{"compound": "La2NpRb3S6", "space_group": "C2/m", "method": "r2SCAN+rVV10", "energy above the hull (EAH) [meV per atom]": 0.0, "cohesive energy [eV atom⁻¹]": 4.96, "ρ [g cm⁻³]": 4.47, "formation energy with SOC [eV atom⁻¹]": -2.086}